Calculated properties

Ruddlesden–Popper Nd2Ti2O5S2, T = 300 K | DFT-r2SCAN | median phonon group velocity (heat-carrying modes, minimum-κ direction) 2.5 km s⁻¹ | median lifetime of heat-carrying phonons along the direction of lowest thermal conductivity 14 ps